We ran DFT (r2SCAN) on F13 Na5 Nb2 (space group #12) and found that its magnetization M is 0.00 μB per atom.
We ran r²SCAN shifted to the HSE06 gap on Mg1 Mn2 S4 (space group #74) and found that its calculated blueshift of the absorption onset from the bandgap is 0.42 eV, its energy at which direct absorption first reaches 10 per micrometre is 1.58 eV, its absorption coefficient at 589 nm from direct transitions is 8.2 per μm and its theoretical maximum power conversion efficiency of a 0.5 μm thick solar cell from direct absorption is 16.8 %.